{"formula": "Cu3Au-type PdAu₃", "xc": "r2SCAN", "remark": "doubtful", "density of states within about 0.2 eV of the Fermi energy [states/eV per atom]": 0.286}
{"formula": "HfCoNiSi₂", "sg": "I-4m2", "xc": "PBE", "density of states within about 0.2 eV of the Fermi energy [states/eV per atom]": 0.535, "DOS spin polarization near EF [%]": 7.60, "highest spin magnetic moment among all atomic sites [Bohr magnetons]": 0.559}
{"formula": "GeInSbSe4", "sg": "I-4m2", "xc": "rev-vdW-DF2", "remark": "doubtful", "density of states within about 0.2 eV of the Fermi energy [states/eV per atom]": 0.172}
{"formula": "Cr2WMoN4", "sg": "Pmm2", "xc": "r2SCAN", "density of states within about 0.2 eV of the Fermi energy [states/eV per atom]": 0.428, "DOS spin polarization near EF [%]": 67.84, "highest spin magnetic moment among all atomic sites [Bohr magnetons]": 2.247}
{"formula": "TiMoTe4", "case": "sheet, +2% uniaxial strain along a shortest lattice vector, other dimensions held", "xc": "rev-vdW-DF2", "density of states within about 0.2 eV of the Fermi energy [states/eV per atom]": 0.747}
{"formula": "NbMo₃", "sg": "P2/m", "xc": "SCAN", "density of states within about 0.2 eV of the Fermi energy [states/eV per atom]": 0.471, "average electron speed at the Fermi level [10⁵ m/s]": 7.667}
{"formula": "CoCuSi4", "sg": "R-3m", "case": "+4.5% biaxial strain in the (0001) plane", "xc": "BLYP", "density of states within about 0.2 eV of the Fermi energy [states/eV per atom]": 0.364, "strain-induced change in total energy [meV atom⁻¹]": 31.95, "average in-plane stress (σxx + σyy)/2 (tensile > 0) [GPa]": 7.465}
{"formula": "TiHfCN", "sg": "R3m", "case": "-1% uniaxial strain along [11-20]", "xc": "PBE", "density of states within about 0.2 eV of the Fermi energy [states/eV per atom]": 0.309, "average electron speed at the Fermi level [10⁵ m/s]": 6.458, "strain-induced change in total energy [meV atom⁻¹]": 1.552, "stress along the uniaxial loading direction (positive for tension) [GPa]": -4.497}
{"formula": "AlNbO₂Se₂", "sg": "Cmmm", "xc": "PBE", "density of states within about 0.2 eV of the Fermi energy [states/eV per atom]": 0.402}
{"formula": "AgGaSeTe", "sg": "P4mm", "case": "on the lattice of InGaSeTe", "xc": "optB88-vdW", "remark": "doubtful", "density of states within about 0.2 eV of the Fermi energy [states/eV per atom]": 0.540}
{"formula": "MoTaTe₄", "sg": "P-6m2", "xc": "PBEsol", "density of states within about 0.2 eV of the Fermi energy [states/eV per atom]": 0.544}
{"formula": "La2NiO4", "sg": "I4/mmm", "xc": "PBEsol", "density of states within about 0.2 eV of the Fermi energy [states/eV per atom]": 0.450, "DOS spin polarization near EF [%]": -74.73, "highest spin magnetic moment among all atomic sites [Bohr magnetons]": 0.810, "experiment": "La2NiO4 (phase not stated): ordered moment 1.68 μB (for Ni, neutron diffraction)"}
{"formula": "ZrPdCo₂Si₄", "sg": "Pm", "case": "at 8 GPa", "xc": "LDA", "density of states within about 0.2 eV of the Fermi energy [states/eV per atom]": 0.404}
{"formula": "L12 PtCu₃", "xc": "LDA", "density of states within about 0.2 eV of the Fermi energy [states/eV per atom]": 0.440, "average electron speed at the Fermi level [10⁵ m/s]": 5.433}
{"formula": "half-Heusler MgCuBi", "sg": "F-43m", "xc": "PW91", "density of states within about 0.2 eV of the Fermi energy [states/eV per atom]": 0.199, "average electron speed at the Fermi level [10⁵ m/s]": 7.896}
{"formula": "Mn3GaN", "sg": "Pm-3m", "xc": "PBEsol", "density of states within about 0.2 eV of the Fermi energy [states/eV per atom]": 0.667, "DOS spin polarization near EF [%]": -27.93, "highest spin magnetic moment among all atomic sites [Bohr magnetons]": 0.975, "ħω_p (directional average) [eV]": 3.575, "product of resistivity and electron mean free path, averaged over directions [10⁻¹⁶ Ω m²]": 11.03, "experiment": "ordered moment 2.34 μB (cubic, for Mn, 4.2 K)"}
{"formula": "YNbCoAu", "sg": "Amm2", "xc": "LDA (VWN)", "density of states within about 0.2 eV of the Fermi energy [states/eV per atom]": 0.538, "average electron speed at the Fermi level [10⁵ m/s]": 3.407}
{"formula": "Fe₂PtPd₃Ni₂", "sg": "Amm2", "xc": "PBE", "density of states within about 0.2 eV of the Fermi energy [states/eV per atom]": 0.739, "DOS spin polarization near EF [%]": -60.06, "highest spin magnetic moment among all atomic sites [Bohr magnetons]": 3.231}
{"formula": "Mg2Cd", "sg": "Cmcm", "case": "+2.4% uniaxial strain along [010]", "xc": "PBE", "density of states within about 0.2 eV of the Fermi energy [states/eV per atom]": 0.337, "strain-induced change in total energy [meV atom⁻¹]": 2.403, "stress along the uniaxial loading direction (positive for tension) [GPa]": 1.375}
{"formula": "HfZrCrN3", "sg": "P3m1", "case": "on the lattice of HfZrTiN3", "xc": "RPBE", "density of states within about 0.2 eV of the Fermi energy [states/eV per atom]": 0.344, "DOS spin polarization near EF [%]": -7.69, "highest spin magnetic moment among all atomic sites [Bohr magnetons]": 2.476}
{"formula": "MoReSe4", "sg": "P-6m2", "case": "on the lattice of MoReS4", "xc": "rev-vdW-DF2", "density of states within about 0.2 eV of the Fermi energy [states/eV per atom]": 0.457}
{"formula": "AgNS₂", "sg": "Imm2", "xc": "optB88-vdW", "density of states within about 0.2 eV of the Fermi energy [states/eV per atom]": 0.425, "average electron speed at the Fermi level [10⁵ m/s]": 4.508}
{"formula": "CrSe2", "case": "sheet", "xc": "LDA", "density of states within about 0.2 eV of the Fermi energy [states/eV per atom]": 0.884, "DOS spin polarization near EF [%]": 89.02, "highest spin magnetic moment among all atomic sites [Bohr magnetons]": 2.267}
{"formula": "BaFe₂SnO₆", "sg": "P4/mmm", "case": "at 1.5 GPa", "xc": "PBE", "density of states within about 0.2 eV of the Fermi energy [states/eV per atom]": 0.345, "DOS spin polarization near EF [%]": 10.02, "highest spin magnetic moment among all atomic sites [Bohr magnetons]": 2.980}